First-principles data

We ran HSE06-D3(BJ)//r²SCAN+rVV10 on the reaction Ga* + Al(CH3)3(g) → [1 Al in Ga's place]* + Ga(CH3)3(g) at a top Ga atom (originally bonded to 3 O) on bare β-Ga2O3(010) (1.37 nm² cell) (remark: not checked against measurements; the surface is metastable, as it has a lower form) and found that its ΔE of the conversion reaction is -2.40 eV.
We ran ωB97M-V//r²SCAN+rVV10 on the reaction Ti* + NbF5(g) → [1 Nb in Ti's place, with 1 F adsorbed]* + TiF4(g) at a top Ti atom (originally bonded to 5 O) on clean TiO2(110) (rutile) (1.15 nm² surface cell) (remark: not checked against measurements; sensitive to the slab's thickness) and found that its ΔE of the conversion reaction is -1.12 eV.
We ran HSE06-D3(BJ)//r²SCAN+rVV10 on the reaction Hf* + NbF5(g) → [1 Nb in Hf's place, with 1 F adsorbed]* + HfF4(g) at a top Hf atom (originally bonded to 6 O) on clean m-HfO2(-111) (1.31 nm² surface cell) (remark: not checked against measurements) and found that its ΔE of the conversion reaction is -0.76 eV.
When the reaction Sn* + SiCl4(g) → [1 Si in Sn's place]* + SnCl4(g) at a top Sn atom (originally bonded to 5 O) on clean SnO2(110) (rutile) (1.29 nm² surface cell) is calculated with HSE06-D3(BJ)//r²SCAN+rVV10 (remark: not checked against measurements; sensitive to the slab's thickness), the ΔE of the conversion reaction is -0.35 eV.
When the reaction Y* + Al(CH3)3(g) → [1 Al in Y's place]* + Y(CH3)3(g) at a top Y atom (originally bonded to 5 O) on Y2O3 (bixbyite), (111) surface, no adsorbates (1.94 nm² surface cell) is calculated with rev-vdW-DF2//r²SCAN+rVV10 (remark: not checked against measurements), the ΔE of the conversion reaction is 3.45 eV.
When the reaction Zn* + TaCl5(g) → [1 Ta in Zn's place, with 3 Cl adsorbed]* + ZnCl2(g) at a top Zn atom (originally bonded to 3 O) on clean wurtzite ZnO(10-10) surface (1.34 nm² surface cell) is calculated with rev-vdW-DF2//r²SCAN+rVV10 (remark: not checked against measurements), the ΔE of the conversion reaction is -3.71 eV.
We ran HSE06-D3(BJ)//r²SCAN+rVV10 on the reaction In* + BCl3(g) → [1 B in In's place]* + InCl3(g) at a top In atom (originally bonded to 5 O) on In2O3 (bixbyite), (111) surface, no adsorbates (1.78 nm² surface cell) (remark: not checked against measurements) and found that its ΔE of the conversion reaction is -0.03 eV.
When the reaction Al* + ZrCl4(g) → [1 Zr in Al's place, with 1 Cl adsorbed]* + AlCl3(g) at a top Al atom (originally bonded to 3 O) on clean a-Al2O3 (1.11 nm² surface cell) is calculated with rev-vdW-DF2//r²SCAN+rVV10 (remark: not checked against measurements; one patch of a glass that a learned potential made), the ΔE of the conversion reaction is -0.05 eV.